AuCsS3 in #11
functional: PBEsol
net magnetic moment μ: 0.00 μ_B/atom

rubidium cadmium trichloride in #62
functional: PBE
density: 3.47 g/cm3
energy above the convex hull of competing phases: -17 meV/atom
cohesion energy: 2.67 eV per atom

H3OCoCl3 in #173
functional: r²SCAN
maximum on-site magnetic moment: 2.60 μB
μ_0M_s: 0.00 T

CrCeO2N in #62
functional: r²SCAN
formation energy: -2.44 eV per atom

rock-salt TaC in Fm-3m
functional: r²SCAN
calculated bandgap energy: 0.00 eV

CsNbSe3 in P63mc
functional: HSEsol
calculated bandgap energy: 0.51 eV

TaCoBa2O6 in #139
functional: r²SCAN
maximum on-site magnetic moment: 2.91 μB
μ_0M_s: 0.00 T
FM stabilisation energy against the most favourable competing order: 0.0 meV per magnetic atom

BaMg2As2O8 in #148
functional: r²SCAN
net magnetic moment μ: 0.00 μ_B/atom

SnNa4Se4 in #114
functional: r²SCAN+rVV10
average volume per atom: 26.4 A^3/atom

InMn2CuTe4 in #121
functional: r²SCAN+rVV10
calculated smallest direct band-gap energy Eg,dir: 1.30 eV

Fe2HF7 in #109
functional: r²SCAN+U
average volume per atom: 13.9 A^3/atom

Sb2Te2Se in #160
functional: r²SCAN+D4
formation energy: -0.17 eV per atom